First-principles data

r²SCAN+U, for one domain at 0 K gives Li8CoO6 in P6_3cm a magnitude of d_33 along [001] of 0.1 pC/N.
r²SCAN, for one domain at 0 K gives MgZnO2 in P3m1 a magnitude of d_33 along [001] of 16.4 pC/N.
r²SCAN, for one domain at 0 K gives Nd3AlO6 in Cmc2_1 a magnitude of d_33 along [001] of 0.8 pC/N.
r²SCAN, for one domain at 0 K predicts that Li2CdSnS4 in Pmn21 has a magnitude of d_33 along [001] of 7.8 pC/N.
r²SCAN, for one domain at 0 K predicts that InAl2N3 in Cmc2_1 has a magnitude of d_33 along [001] of 6.0 pC/N.
r²SCAN+rVV10, for one domain at 0 K gives Mg4MnS5 in I-4 a magnitude of d_33 along [001] of 0.0 pC/N.
r²SCAN, for one domain at 0 K predicts that Ba3Lu4O9 in R3 has a magnitude of d_33 along [001] of 2.4 pC/N.
r²SCAN, for one domain at 0 K gives Bi24Ta2O41 in P222 a magnitude of d_33 along [001] of 0.0 pC/N.
r²SCAN, for one domain at 0 K gives Zn3MnS4 in P3m1 a magnitude of d_33 along [001] of 2.2 pC/N.
r²SCAN+rVV10, for one domain at 0 K predicts that wurtzite MgTe has a magnitude of d_33 along [001] of 7.4 pC/N.
r²SCAN, for one domain at 0 K predicts that ZnInAlS4 in I-4 has a magnitude of d_33 along [001] of 0.0 pC/N.
r²SCAN+rVV10, for one domain at 0 K predicts that AgGaTe2 in I-42d has a magnitude of d_33 along [001] of 0.0 pC/N.
r²SCAN, for one domain at 0 K gives defect chalcopyrite ZnGa2Te4 in I-4 a magnitude of d_33 along [001] of 0.0 pC/N.
r²SCAN, for one domain at 0 K gives AuAlSiO4 in R3c a magnitude of d_33 along [001] of 5.5 pC/N.